crystal, case, functional, remark, ΔE of dissociation at 0 K [eV]
gas-phase dissociation SiHMe2⁺ → SiHMe + CH3⁺, -, ωB97M-V//ωB97X-D3(BJ), not checked against measurements, 5.81
Cl⁺ elimination from GaCl2(PH3)⁺ in vacuum to yield GaCl(PH3), -, ωB97M-V//ωB97X-D3(BJ), not checked against measurements, 8.52
removal of one neutral chlorine atom from SnCl3(OH)⁺ in vacuum to leave SnCl2(OH)⁺, -, ωB97M-V//ωB97X-D3(BJ), not checked against measurements, 1.01
gas-phase dissociation AlMe2(NHMe)⁻ → AlMe(NHMe)⁻ + CH3, -, ωB97M-V//ωB97X-D3(BJ), not checked against measurements; the ion is at best metastable, 2.25
gas-phase dissociation SnMe(NH2)3⁺ → Sn(NH2)3 + CH3⁺, -, ωB97M-V//ωB97X-D3(BJ), not checked against measurements, 4.30
Mo(OH)4⁺ → Mo(OH)3⁺ + OH (gas phase), -, ωB97M-V//ωB97X-D3(BJ), not checked against measurements; a ground state's spin is unsure, 3.97
gas-phase dissociation CH2=C=O⁺ → CH2C + O⁺, parent molecule: ketene, ωB97M-V//ωB97X-D3(BJ), "not checked against measurements; unsure, as CCSD(T) disagrees", 11.51
gas-phase dissociation GaMe2Br⁺ → GaMe2⁺ + Br, -, ωB97M-V//ωB97X-D3(BJ), not checked against measurements, 0.62
gas-phase dissociation SiH2(nPr)⁻ → SiH2 + nPr⁻, -, ωB97M-V//ωB97X-D3(BJ), not checked against measurements, 3.86
H atom loss from gas-phase SiH3(SH)⁻ to give SiH2(SH)⁻, -, ωB97M-V//ωB97X-D3(BJ), not checked against measurements; the ion is at best metastable, 1.50
gas-phase dissociation AlMe2(CF3)⁻ → AlMe2 + CF3⁻, -, ωB97M-V//ωB97X-D3(BJ), not checked against measurements, 2.40
the gas-phase dissociation ZnCl(OPh)⁺ → ZnCl + OPh⁺, -, ωB97M-V//ωB97X-D3(BJ), not checked against measurements, 3.47
gas-phase dissociation Hf(NH2)(NMe2)3⁻ → Hf(NH2)(NMe2)2⁻ + NMe2, -, ωB97M-V//ωB97X-D3(BJ), not checked against measurements; the ion is at best metastable, 3.17
gas-phase dissociation SiPhCl3⁻ → SiCl3 + Ph⁻, -, ωB97M-V//ωB97X-D3(BJ), not checked against measurements, 3.68
the gas-phase dissociation GaMe2(OH)⁺ → GaMe2⁺ + OH, -, ωB97M-V//ωB97X-D3(BJ), not checked against measurements, 1.39
gas-phase dissociation HN3⁻ → N2H⁻ (as loosely held pieces) + N, parent molecule: hydrazoic acid, ωB97M-V//ωB97X-D3(BJ), not checked against measurements; the ion is at best metastable, 3.21
the gas-phase dissociation MoEtCl4⁺ (rearranged) → MoEtCl3 + Cl⁺, -, ωB97M-V//ωB97X-D3(BJ), not checked against measurements, 7.33
the gas-phase dissociation Rh(CO)(NO)⁻ → Rh(CO) + NO⁻, -, ωB97M-V//ωB97X-D3(BJ), "not checked against measurements; unsure, as CCSD(T) disagrees; the double hybrid and the other functionals disagree; spin-contaminated", 2.81
the gas-phase dissociation Ge(SH)4⁻ → Ge(SH)3 + SH⁻, -, ωB97M-V//ωB97X-D3(BJ), not checked against measurements, 1.85
WF5(SH)⁺ → WF5⁺ + SH (gas phase), -, ωB97M-V//ωB97X-D3(BJ), not checked against measurements, 1.38
Br⁺ elimination from AlClBr2⁺ in vacuum to yield AlClBr, -, ωB97M-V//ωB97X-D3(BJ), not checked against measurements, 5.38
the gas-phase dissociation InMeCl2⁻ → InCl2⁻ + CH3, -, ωB97M-V//ωB97X-D3(BJ), not checked against measurements, 1.00
gas-phase dissociation Ir(acac)(C4H6)⁺ → Ir(C4H6) + acac⁺ (rearranged), "acac: acetylacetonato, ligand: butadiene", ωB97M-V//ωB97X-D3(BJ), not checked against measurements, 6.53
Cl⁺ elimination from GaClBr2⁺ in vacuum to yield GaBr2, -, ωB97M-V//ωB97X-D3(BJ), not checked against measurements, 6.51